Computed values

Compound; Symmetry; Theory; Result
orthorhombic Ca₃Au₆Si₂Ge₄; Fmm2, no. 42; GGA-PBEsol; average distance from Si to its 5 nearest neighbors 2.483 Å
monoclinic Ca₃Cu₃Ga₆Sn₂Si; C2, no. 5; r²SCAN; "average distance from Si to its 5 nearest neighbors 2.461 Å; average distance from Sn to its 5 nearest neighbors 2.676 Å"
orthorhombic Ba₂Mg₆SiGe₂; Amm2, no. 38; r²SCAN; average distance from Si to its 5 nearest neighbors 2.775 Å
Ba2Mg2Au2SiGe3; C2; r²SCAN; "average distance from Si to its 5 nearest neighbors 2.614 Å; average distance from Ge to its 5 nearest neighbors 2.713 Å"